Simulation summary

- wurtzite AlN in P63mc, Tc on Al's site, charge -2, spin 2, about Cs symmetry, nucleus: Al with 4 N at 1.81 to 1.90 Å, 3.24 Å from the atom with the most spin: r²SCAN on HSE06 geometries (remark: the isotropic part lacks core polarization) isotropic ²⁷Al hyperfine coupling a 4.91 MHz, axial ²⁷Al hyperfine coupling b (A∥ = a + 2b) 0.53 MHz
- corundum (Al₂O₃), substitutional Ru impurity at the Al site (Ru(Al)), charge +2, spin 3/2, about C3 symmetry, nucleus: Al with 6 O at 1.80 to 2.06 Å, 2.88 Å from the atom with the most spin, mean of 3 alike: DFT-HSE06 (remark: the isotropic part lacks core polarization) isotropic ²⁷Al hyperfine coupling a 4.39 MHz, axial ²⁷Al hyperfine coupling b (A∥ = a + 2b) 0.98 MHz